[PBEsol] NbTiMo2 [Imm2, no. 44]: compression modulus = 206 GPa
[HSE06] In2AsN [P4/mmm, no. 123], at 2 gigapascals: calculated band-gap energy = 0.0 eV
[PET-OMat-S (machine-learned potential)] Ni2AgAl3 [P4/mmm]: compression modulus = 131 GPa
[SevenNet-0 (machine-learned potential)] Sc2Se3 [Pnma, no. 62], +4.5% biaxial strain parallel to (001) (remark: without LO-TO splitting): maximum zone-center phonon frequency (no LO-TO splitting) = 236 1/cm
[PET-OMat-S (machine-learned potential)] LaYCo [Immm], at 8 GPa: V/N = 22 Å^3/atom
[r²SCAN+D3(BJ)-ATM] Ca3W2O9 [R-3m, no. 166]: V/N = 12 Å^3/atom
[PBEsol] BaGeP [P-6m2]: E_f = -0.6 eV atom⁻¹
[PBEsol] SmTlSe2 [R-3m, no. 166]: mean density of states in a window of roughly ±0.2 eV centred on EF = 2.371 states/eV per atom, mean magnitude of the group velocity on the Fermi surface = 0.659 10⁵ m/s, spin polarisation of the electronic states near the Fermi level = 94.59 %, maximum site-projected spin moment = 5.340 Bohr magnetons
[HSE06+D3] CaClI [C2/m, no. 12], +3% axial strain in the [001] direction (remark: doubtful: two programs disagree under rVV10): length of lattice vector a = 14.49 Å
[r²SCAN+SOC] ZrVPb [I4/mmm, no. 139], using the ZrVSb cell parameters: mean density of states in a window of roughly ±0.2 eV centred on EF = 0.616 states/eV per atom
[MACE-MPA-0 (machine-learned potential)] Ce2O2S [P-3m1, no. 164] (remark: without LO-TO splitting): maximum zone-center phonon frequency (no LO-TO splitting) = 338 1/cm
[r²SCAN+D3(BJ)-ATM] TlGaCl2F4 [C2/m, no. 12]: V/N = 16 Å^3/atom
[GLLB-SC] SnGe3Si2N8 [R-3m, no. 166]: harmonic mean of the directional hole effective masses = 0.852 m0
[PBEsol] Mn2Co3Al [Cmmm, no. 65]: mean density of states in a window of roughly ±0.2 eV centred on EF = 0.440 states/eV per atom, spin polarisation of the electronic states near the Fermi level = 89.56 %, maximum site-projected spin moment = 2.624 Bohr magnetons
[PBEsol] RbKNaSb [P63mc, no. 186]: compression modulus = 15 GPa
[r2SCAN] cubic Zr3N4, +0.5% biaxial strain parallel to (110): E(ε) − E(0) = 0.620 meV atom⁻¹, half-trace of the in-plane stress tensor (compression negative) = 1.740 GPa
[r2SCAN] AlSb [F-43m, no. 216]: length of lattice vector a = 6.184 Å, theoretical density = 4.179 g/cm^3, average nearest-neighbor distance = 2.678 Å, min. Sb–1NN distance = 2.678 Å, longest center-to-vertex distance in the Sb coordination polyhedron = 2.678 Å [experiment: a = 6.136 Å (sphalerite, 298 K), density = 4.26 g/cm³ (300 K)]
[MACE-MPA-0 (machine-learned potential)] V2WO8 [Cm, no. 8] (remark: without LO-TO splitting): maximum zone-center phonon frequency (no LO-TO splitting) = 927 1/cm
[AM05] ScNbCo4 [F-43m, no. 216], -1% biaxial strain parallel to (110): mean density of states in a window of roughly ±0.2 eV centred on EF = 1.279 states/eV per atom
[r2SCAN] Mg2ZnO3 [P-6m2], +1% biaxial strain in the (0001) plane: orientation-averaged phonon thermal conductivity at 300 K = 24.93 W m-1 K-1, κL (⊥ c, 300 K) = 22.93 W m-1 K-1, κL,c(300 K) = 28.91 W m-1 K-1, average κL at 300 K (isotopically pure) = 25.72 W m-1 K-1
[PBEsol] Al6P3AsSb2 [P3m1, no. 156] (remark: without LO-TO splitting): maximum zone-center phonon frequency (no LO-TO splitting) = 428 1/cm
[PBEsol] Au3VSe4 [P-43m, no. 215]: me* = 0.49 m0
[r2SCAN] Cs2AsOF5 [I4mm, no. 107]: theoretical density = 4.075 g/cm^3, average nearest-neighbor distance = 2.079 Å, length of lattice vector a = 6.246 Å, lattice parameter c = 9.436 Å, mean first-shell distance at the As site = 1.657 Å
[HSE06] SrY2Al9 [R-3m, no. 166], using the LaY2Al9 cell parameters: mean density of states in a window of roughly ±0.4 eV centred on EF = 0.383 states/eV per atom
[PET-OMAD-S+D3(BJ) (machine-learned potential)] InGa2AlAsSb3 [Cm, no. 8]: V/N = 28 Å^3/atom
[vdW-DF3-opt1] AgCuCdSiSe4 [I-4, no. 82], using the AgCuCdGeSe4 cell parameters (remark: doubtful: the gap is so narrow that the bands may be crossed or inverted): calculated band-gap energy = 0.1 eV
[HSE06] Sc3VP4 [P3m1, no. 156]: E_f = -1.4 eV atom⁻¹
[HSE06] LaLu3Se4F4 [Imm2], on the lattice of LaLu3S4F4: calculated band-gap energy = 2.5 eV
[PBEsol] Pt [Cmcm, no. 63]: mean density of states in a window of roughly ±0.2 eV centred on EF = 1.780 states/eV per atom, mean magnitude of the group velocity on the Fermi surface = 3.934 10⁵ m/s, total energy with respect to the face-centered cubic phase = 62.84 meV atom⁻¹
[r2SCAN] Ca4As2BrI [R-3m], on the lattice of Sr4As2BrI: mean electronic dielectric constant ε∞ = 5.061, mean long-wavelength refractive index = 2.250, birefringence (ne − no) = -0.169
[M08-HX] In3Al2AsSb4 [R3m, no. 160], at 3 gigapascals: calculated band-gap energy = 2.9 eV
[HSE06] Ra2ZrTiO6 [Fm-3m] (remark: doubtful: it includes the strain energy of another functional's geometry): energy of mixing ΔE_mix (reference states: RaTiO3 and RaZrO3, both in space group Pm-3m) = -6.928 meV atom⁻¹